Calculated properties

tellurium substituted for arsenic at the interface of AlAs grown on GaAs(001), 1.56×10¹⁴ atoms/cm² | DFT (r2SCAN) | segregation energy from bulk GaAs 0.03 eV | segregation energy from bulk AlAs -0.03 eV | energy change on moving the impurity from the interior of GaAs to the interior of AlAs 0.06 eV
As impurity on a mixed (Ge,Si) site at the interface between NiSi0.5Ge0.5(010) and Si0.5Ge0.5(001), 1.62×10¹⁴ atoms/cm² | hybrid DFT (HSE06) (remark: a nearly equal site gives another shift; the reference site may not be converged; an idealized interface; the same calculation in r2SCAN failed its lab check) | segregation energy from bulk Si0.5Ge0.5 -0.73 eV | segregation energy from bulk NiSi0.5Ge0.5 -0.28 eV | energy change on moving the impurity from the interior of Si0.5Ge0.5 to the interior of NiSi0.5Ge0.5 -0.44 eV
As_Si at the abrupt SiO2/Si(111) interface, 0.65×10¹⁴ atoms/cm² | DFT (r2SCAN) (remark: an idealized interface; this method failed its lab check) | impurity energy at the interface relative to the Si interior -0.22 eV
interstitial Li at the Si0.5Ge0.5/Si(111) interface, 0.65×10¹⁴ atoms/cm² | DFT (r2SCAN) (remark: the alloy is an ordered stand-in) | impurity energy at the interface relative to the Si interior -0.04 eV | segregation energy from bulk Si0.5Ge0.5 0.02 eV
substitutional Sb on the Si site at the Er3Si5(0001)/Si(111) interface, 1.3×10¹⁴ atoms/cm² | hybrid DFT (HSE06) (remark: a lone dopant may differ; an idealized interface; the same calculation in r2SCAN failed its lab check) | impurity energy at the interface relative to the Si interior -0.87 eV | segregation energy from bulk Er3Si5 0.46 eV | dopant energy difference (Er3Si5 interior minus Si interior) -1.33 eV
Zn in place of Ga or In at the interface of In0.5Ga0.5As on InP(001), 0.72×10¹⁴ per cm² | DFT (r2SCAN) | segregation energy from bulk InP -0.16 eV | segregation energy from bulk In0.5Ga0.5As 0.04 eV
substitutional Ga on the Si site at the Sc3Si5(11-20)/Si(001) interface, 1.12×10¹⁴ atoms/cm² | DFT (r2SCAN) (remark: the reference site may not be converged; a lone dopant may differ; an idealized interface; this method failed its lab check) | impurity energy at the interface relative to the Si interior -1.06 eV | segregation energy from bulk Sc3Si5 -0.11 eV | dopant energy difference (Sc3Si5 interior minus Si interior) -0.95 eV
magnesium substituted for gallium at the interface of InAs grown on GaSb(001), 1.33×10¹⁴ atoms/cm² | DFT (r2SCAN) | segregation energy from bulk GaSb -0.05 eV
oxygen on an interstitial interface site of a NiGe(001) film on Ge(001), 1.03×10¹⁴ atoms/cm² | hybrid DFT (HSE06) (remark: another sort of site lies lower; the contact is strongly strained; an idealized interface; the same calculation in r2SCAN failed its lab check) | impurity energy at the interface relative to the Ge interior -1.01 eV | segregation energy from bulk NiGe -2.50 eV | dopant energy difference (NiGe interior minus Ge interior) 1.50 eV
Zr substituting for Ti at the C54-TiSi2(311)/Si(111) interface, 0.43×10¹⁴ atoms/cm² | DFT (r2SCAN) (remark: the contact is strongly strained; an idealized interface; this method failed its lab check) | E_seg (bulk C54-TiSi2 → interface) -0.23 eV
substitutional Ge at the SiO2/Si(111) interface, Si site, graded interface model, 0.49×10¹⁴ atoms/cm² | DFT (r2SCAN) (remark: an idealized interface; this method failed its lab check) | impurity energy at the interface relative to the Si interior -0.04 eV | ΔV_dopant (electron energy, SiO2 − Si) -0.01 eV
substitutional Sn on the Si site at the NiSi(010)/Si(001) interface, 0.84×10¹⁴ atoms/cm² | DFT (r2SCAN) (remark: an idealized interface; this method failed its lab check) | impurity energy at the interface relative to the Si interior -0.39 eV | segregation energy from bulk NiSi -0.90 eV | change in electron barrier height upon doping -0.03 eV
Hf in place of Ge or Si at the interface of SiO2 on Si0.75Ge0.25(001), 1.66×10¹⁴ per cm² | hybrid DFT (HSE06) (remark: a lone dopant may differ; an idealized interface; this method failed its lab check) | segregation energy from bulk Si0.75Ge0.25 -3.61 eV | dopant-induced potential step at the SiO2/Si0.75Ge0.25 interface (positive when SiO2 bands rise relative to Si0.75Ge0.25) -0.03 eV
Mo-for-Ni substitution at the NiSi0.5Ge0.5(10-1)/Si0.5Ge0.5(111) interface, 1.88×10¹⁴ atoms/cm² | hybrid DFT (HSE06) (remark: an idealized interface; the same calculation in r2SCAN failed its lab check) | segregation energy from bulk NiSi0.5Ge0.5 -0.93 eV | change in electron barrier height upon doping 0.18 eV
aluminum substitutional impurity on the silicon site at the interface between Mo(110) and 4H-SiC(0001), 1.22×10¹⁴ atoms/cm² | hybrid DFT (HSE06) (remark: the reference site may not be converged; a lone dopant may differ; an idealized interface; the same calculation in r2SCAN failed its lab check on Si and Ge) | interface segregation energy relative to bulk 4H-SiC -1.18 eV
Zn in place of Ga at the interface of Pt(311) on GaN(10-10), 2.02×10¹⁴ per cm² | DFT (r2SCAN) (remark: the reference site may not be converged; an idealized interface; this method failed its lab check on Si and Ge) | segregation energy from bulk GaN -1.22 eV
As- or P-site Se at the In0.5Ga0.5P-on-GaAs(001) interface, 1.56×10¹⁴ atoms/cm² | DFT (r2SCAN) | segregation energy from bulk GaAs -0.15 eV | segregation energy from bulk In0.5Ga0.5P 0.02 eV | energy change on moving the impurity from the interior of GaAs to the interior of In0.5Ga0.5P -0.18 eV
Pd(001)/GaN(0001) interface with O on the N site, 0.71×10¹⁴ atoms/cm² | DFT (r2SCAN) (remark: the reference site may not be converged; an idealized interface; this method failed its lab check on Si and Ge) | segregation energy from bulk GaN -1.35 eV
beryllium substitution for indium at the TiN(001)/InP(001) interface, 1.43×10¹⁴ atoms/cm² | hybrid DFT (HSE06) (remark: the reference site may not be converged; an idealized interface; the same calculation in r2SCAN failed its lab check on Si and Ge) | segregation energy from bulk InP -0.82 eV
substitutional Bi on the Si site at the NiSi(010)/Si(001) interface, 0.84×10¹⁴ atoms/cm² | DFT (r2SCAN) (remark: an idealized interface; this method failed its lab check) | impurity energy at the interface relative to the Si interior -0.88 eV | segregation energy from bulk NiSi -1.77 eV | change in electron barrier height upon doping -0.11 eV
Hf in place of Si at the interface of SiO2 on Si(001), graded model, 1.69×10¹⁴ per cm² | DFT (r2SCAN) (remark: a nearly equal site gives another shift; an idealized interface; this method failed its lab check) | impurity energy at the interface relative to the Si interior -3.68 eV | ΔV_dopant (electron energy, SiO2 − Si) 0.38 eV
interstitial fluorine at an abrupt SiO2/Si(001) interface, 0.84×10¹⁴ atoms/cm² | DFT (r2SCAN) (remark: another sort of site lies lower; an idealized interface; this method failed its lab check) | impurity energy at the interface relative to the Si interior -1.40 eV
Si0.75Ge0.25 on (001) Si with Tl substitution for either Ge or Si at the interface, 1.69×10¹⁴ atoms/cm² | DFT (r2SCAN) (remark: the alloy is an ordered stand-in) | impurity energy at the interface relative to the Si interior -0.12 eV | segregation energy from bulk Si0.75Ge0.25 0.05 eV | dopant energy difference (Si0.75Ge0.25 interior minus Si interior) -0.17 eV
B substituting for Si at the type-B NiSi2(111)/Si(111) interface, 1.95×10¹⁴ atoms/cm² | hybrid DFT (HSE06) (remark: a lone dopant may differ; an idealized interface; the same calculation in r2SCAN failed its lab check) | impurity energy at the interface relative to the Si interior -0.32 eV | segregation energy from bulk NiSi2 -0.51 eV | dopant energy difference (NiSi2 interior minus Si interior) 0.20 eV